r²SCAN run on amorphous In-Ga oxide (In:Ga = 2:1), In atom (bonded to 6 O at 2.10 to 2.33 Å), defect-free, quenched sample 6 (remark: such values missed their lab check, which had only other elements; a learned potential made the glass) finished: C_Q (e²qQ/h) of ¹¹⁵In = 143 MHz, electric field gradient asymmetry parameter = 0.81
LAK on r2SCAN geometries run on amorphous In-Zn oxide (In:Zn = 5:1), In atom (bonded to 6 O; 2.63 Å from the defect) at interstitial H (charge +1; as a hydroxyl; nearest metals In at 2.5 Å, In at 2.6 Å, In at 2.7 Å, In at 2.8 Å and In at 3.2 Å) (remark: such values missed their lab check, which had only other elements; a learned potential made the glass; the sign means little, as η is near 1) finished: C_Q (e²qQ/h) of ¹¹⁵In = -164 MHz
r²SCAN run on amorphous InGaZnO4 (cooled at 3 K/ps), In atom (with a share of the trapped electrons; neighbours O at 2.05, 2.20 and 2.29 Å; H at 1.79 Å; nearest metal In at 2.85 Å; 1.79 Å from the defect) at an O vacancy with one H 2.9 Å away (charge -1; as H on metal; the missing O was bonded to 3 In; the metals nearest to the vacant site are In at 1.9 Å, In at 1.9 Å, In at 2.0 Å, Zn at 2.9 Å and Ga at 3.5 Å) (remark: such values missed their lab check, which had only other elements; a learned potential made the glass; metals trap two of the electrons, and in HSE06 such forms are almost never as stable as charge +1; includes a lasting rearrangement of the glass) finished: C_Q (e²qQ/h) of ¹¹⁵In = 208 MHz, electric field gradient asymmetry parameter = 0.71
LAK on r2SCAN geometries run on amorphous multicomponent oxide with In, Ga and Zn cations in a mole ratio of 10:1:1, In atom (bonded to 5 O; 3.97 Å from the defect) at interstitial H (charge -1; as H on metal; nearest metals In at 1.9 Å, In at 2.2 Å, Ga at 2.9 Å, Zn at 2.9 Å and In at 3.1 Å) (remark: such values missed their lab check, which had only other elements; a learned potential made the glass; usually not the lowest form at this charge) finished: C_Q (e²qQ/h) of ¹¹⁵In = -200 MHz
LAK on r2SCAN geometries run on amorphous multicomponent oxide with In, Ga and Zn cations in a mole ratio of 3:1:1, In atom (with a share of the trapped electrons; neighbours O at 2.09, 2.14 and 2.15 Å; nearest metal In at 2.89 Å; 2.1 Å from the defect) at an O vacancy holding one H (charge -1; as H on metal; the missing O was bonded to 4 In; nearest metals In at 2.1 Å, In at 2.1 Å, In at 2.5 Å, In at 2.6 Å and In at 2.8 Å) (remark: such values missed their lab check, which had only other elements; a learned potential made the glass; it may ionize in a larger cell; metals trap two of the electrons, and in HSE06 such forms are almost never as stable as charge +1; the sign means little, as η is near 1) finished: C_Q (e²qQ/h) of ¹¹⁵In = -322 MHz, electric field gradient asymmetry parameter = 0.93
r²SCAN run on amorphous multicomponent oxide with In, Ga and Zn cations in a mole ratio of 1:4:1, In atom (bonded to 5 O; 2.68 Å from the defect) at interstitial H (charge +1; as a hydroxyl; nearest metals Zn at 2.4 Å, In at 2.7 Å, In at 2.8 Å, Zn at 2.9 Å and Ga at 3.2 Å) (remark: such values missed their lab check, which had only other elements; a learned potential made the glass) finished: C_Q (e²qQ/h) of ¹¹⁵In = 278 MHz, electric field gradient asymmetry parameter = 0.73
LAK on r2SCAN geometries run on amorphous multicomponent oxide with In, Ga and Zn cations in a mole ratio of 2:3:1, In atom (bonded to 5 O; 3.22 Å from the defect) at interstitial H (charge +1; as a hydroxyl; nearest metals Ga at 2.3 Å, Zn at 2.5 Å, In at 2.6 Å, Ga at 3.0 Å and In at 3.2 Å) (remark: such values missed their lab check, which had only other elements; a learned potential made the glass; the sign means little, as η is near 1) finished: C_Q (e²qQ/h) of ¹¹⁵In = -128 MHz
HSE06 on r2SCAN geometries run on amorphous In-Zn oxide (In:Zn = 2:1), In atom (bonded to 6 O; 2.56 Å from the defect) at interstitial H (charge -1; as a hydroxyl; nearest metals Zn at 2.5 Å, In at 2.6 Å, In at 2.6 Å, Zn at 2.7 Å and In at 2.9 Å) (remark: such values missed their lab check, which had only other elements; a learned potential made the glass; it may ionize in a larger cell; metals trap two of the electrons, and in HSE06 such forms are almost never as stable as charge +1; includes a lasting rearrangement of the glass) finished: C_Q (e²qQ/h) of ¹¹⁵In = -133 MHz